First-principles data

Formula & Space group & Case & Method & Remark & Formation energy with the Fermi level at midgap [eV] \\
\hline
chalcopyrite AgGaSe2 & - & thulium on the silver site, in the growth that favours it most & r2SCAN+rVV10 with HSE06 band edges & further charges may be stable & 1.80 \\
Si2SeS3 & Cm & Se vacancy, in the growth that favours it most & r2SCAN+rVV10 with HSE06 band edges & - & 1.62 \\
changchengite (BiIrS) & - & vacant iridium site, in the growth that favours it most & r2SCAN with HSE06 band edges & - & 2.12 \\
monoclinic Zn3O(SO4)2 & P2_1/m, no. 11 & zinc interstitial, in the growth that favours it most & r2SCAN with HSE06 band edges & further charges may be stable & 1.94 \\